Task: estimate the r2SCAN meta-GGA result for rhombohedral PdSnF₆ (R3̄) (remark: doubtful: two programs disagree under PBEsol).
Answer: volume 14.6 Å³ per atom

Q: What does DFT (PBEsol) give for MoPt8 (I4/mmm)?
A: The volume is 15.0 Å³ per atom.

Q: What does PET-MAD-S 1.6 (machine-learned potential) give for rhombohedral Na₄SrP₂ (R3̄m)?
A: The volume is 23.8 Å³ per atom.

Task: estimate the r2SCAN+SOC result for Cd4SnS5 (I4/mmm).
Answer: volume 21.1 Å³ per atom

Task: estimate the r2SCAN meta-GGA result for orthorhombic Li₂Ni₄As₃P (Amm2).
Answer: volume 14.5 Å³ per atom

Q: What does PBEsol+D3 give for BaSnF4 (Amm2)?
A: The volume is 18.0 Å³ per atom.

Q: What does HSE06+D3(BJ) give for ZrTi2S3Se3 (P3m1)?
A: The volume is 20.4 Å³ per atom.

Q: What does PET-OMAD-S (machine-learned potential) give for Ru3Pt (Pm-3m)?
A: The volume is 13.7 Å³ per atom.